* Sr2PdCuAs2 in P-6m2, neutral palladium antisite on the copper site, 24 atoms per supercell: PBEsol (remark: doubtful) density of states within about 0.4 eV of the Fermi energy 0.392 states/eV per atom
* Ba4Pd4Li3AgZn4 in R3m: LDA (remark: doubtful: it includes the strain energy of another functional's geometry) mixing energy relative to BaPdAgZn and BaPdLiZn in the R3m structure -4.662 meV/atom
* RhNi3Se8 in P-3m1, sheet, 2L: r2SCAN+D3(BJ) density of states within about 0.2 eV of the Fermi energy 0.298 states/eV per atom
* CrNbCN in R3m: HSE12s density of states within about 0.2 eV of the Fermi energy 0.133 states/eV per atom, spin polarization near the Fermi level -99.99 %, largest atomic spin magnetic moment 2.430 Bohr magnetons
* PdNi2B in Cmcm, (010) surface, 8.3 Å thin film: HSE03 (remark: doubtful: it includes the strain energy of another functional's geometry) surface formation energy 1.7 J/m²
* LaCoAl in P21/c, (001) surface, 10.1 Å thin film: HSE12 density of states within about 0.2 eV of the Fermi energy 0.357 states/eV per atom
* Fe8Al2Si in C2/m, (001) surface, 15.8 Å film: PBEsol surface formation energy 2.8 J/m²
* ordered InP0.5As0.5 in P3m1, neutral arsenic vacancy defect, 36 atoms per supercell: r2SCAN computed widest DOS gap near the Fermi level E_F 0.519 eV, computed electronic gap between occupied and empty levels 0.000 eV
* Fe2Pt6Ni in Fmmm: HSEsol density of states within about 0.4 eV of the Fermi energy 0.334 states/eV per atom, spin polarization near the Fermi level -23.16 %, largest atomic spin magnetic moment 3.696 Bohr magnetons
* ScTi3 in Pmmn, (001) surface, 15.7 Å thin film: HSE06 (remark: doubtful: it includes the strain energy of another functional's geometry) surface formation energy 1.8 J/m²
* ordered PtSe1.4Te0.6 in P1, bromine substituting for tellurium (site 3 of 3), 1 out of 6: r2SCAN+D3(BJ) a-axis lattice constant 3.822 angstrom, b 6.447 angstrom, c-axis lattice parameter 14.22 angstrom, average distance from the dopant site to its 3 nearest neighbors 2.660 angstrom, ΔV_atom/V_atom -0.113 %
* Pt2AgZn2, (100) film, film thickness ~7 Å, plane indexed on the ordered lattice: r2SCAN computed electronic band gap 0.0 eV